Hg4 S1 Se1 Te2 in Pm
functional: Stillinger-Weber (force field)
Hg2SeTe–Hg2STe mixing energy (P3m1 endmembers as reference): -0.020 meV atom⁻¹